Computed values

methylated amorphous SiO2 (a model of SiOCH), with 2.8 Si-CH3 and 1.4 OH per nm², reaction O-H* + RuCp2 → O-Ru(C5H5)* + CpH (RuCp2 = bis(cyclopentadienyl)ruthenium) at a full inhibitor layer of bis(dimethylamino)dimethylsilane (bound by SiMe2(NMe2)2 + H* → SiC4H12N* + C2H7N; 0.7 per nm²), 1.45 nm² cell, gas at 10 Pa by transition-state theory on rev-vdW-DF2//r2SCAN+rVV10 (remark: not checked against measurements; one patch of a glass that a learned potential made; the slab may have a lower form; with estimated vibrations) → Arrhenius parameter E$_a$ for the rate constant from the adsorbed state at 250 °C 2.33 eV, log10 of the forward rate constant from the adsorbed state (s⁻¹) at 250 °C -10.4, log10 of the reverse rate constant in s⁻¹ at 250 °C 6.9, activation energy from the local Arrhenius slope for gaseous product desorption at 250 °C 1.41 eV, common logarithm of k$_{des}$ in s⁻¹ for the volatile product at 250 °C 5.0, log10 of the reactive sticking probability at 250 °C -24.2
bare W(110) surface, reaction Mo(CO)6 → Mo(CO)5* + CO* at a full inhibitor layer of butanal (bound by butanal → C4H7O* + ½ H2; 4.0 per nm²), at a gas pressure of 10 Pa, in a 1.48 nm² simulation cell by transition-state theory on optB88-vdW//r2SCAN+rVV10 (remark: not checked against measurements; from a constrained structure, not a true saddle; the inhibitors move aside, over an unknown barrier; with estimated vibrations) → Arrhenius parameter E$_a$ for the rate constant from the adsorbed state at 250 °C 1.29 eV, log10 of the forward rate constant from the adsorbed state (s⁻¹) at 250 °C -2.5, log10 of the reverse rate constant in s⁻¹ at 250 °C -0.4, log₁₀ of the forward reaction rate per surface site (s⁻¹) at 250 °C, back reaction ignored -10.8
a-Si$_3$N$_4$ with 4.3 NH$_2$/nm² and 4.3 NH/nm², reaction N-H* + Hf(NMe2)4 → N-Hf(NMe2)3* + HNMe2 (Hf(NMe2)4 = tetrakis(dimethylamido)hafnium) at a full inhibitor layer of dichlorodimethylsilane (bound by SiMe2Cl2 + H* → SiC2H6Cl* + HCl; 2.6 per nm²), at a gas pressure of 10 Pa, in a 1.16 nm² simulation cell by transition-state theory on r2SCAN+rVV10 (remark: not checked against measurements; its edge-sharing tetrahedra may be unusually reactive; one patch of a glass that a learned potential made; the slab has a lower form; with estimated vibrations) → Arrhenius parameter E$_a$ for the rate constant from the adsorbed state at 250 °C 1.71 eV, log10 of the forward prefactor in s⁻¹ at 250 °C, with the adsorbed state as the initial state 8.6, log10 of the forward rate constant from the adsorbed state (s⁻¹) at 250 °C -7.9, log10 of the reverse rate constant in s⁻¹ at 250 °C 12.3, log10 of the reactive sticking probability at 250 °C -20.7